HSE06 run on YCr2AlO6 (R3), R3 order with 12% unlike pairs (remark: not the ground state) finished: calculated E_gap = 4.21 eV
LDA run on tetragonal FeAu5Ag2 intermetallic (I4/mmm, No. 139) finished: calculated E_gap = 0.00 eV
HSE03 run on triclinic CuFeBr2I2 (P1, No. 1), -1% (001) biaxial strain finished: calculated E_gap = 1.79 eV
PBEsol run on orthorhombic Ca2Ni2Cu intermetallic (Immm, No. 71) finished: calculated E_gap = 0.00 eV
HSE06+D3 run on CS2 (Pbcn) finished: calculated E_gap = 4.08 eV
r2SCAN run on hexagonal NbVFe6 intermetallic (P-6m2, No. 187) (remark: doubtful: it relaxed to a cell whose proportions differ from the given one's by over 8%) finished: calculated E_gap = 0.00 eV
PBEsol run on orthorhombic YRu2GaC (yttrium ruthenium gallium carbide) (Cmcm, No. 63) finished: calculated E_gap = 0.00 eV
PBEsol run on orthorhombic Al3Sb2As (Cmcm, No. 63), uniaxial strain ∥ [001]: -1.2% finished: calculated E_gap = 0.00 eV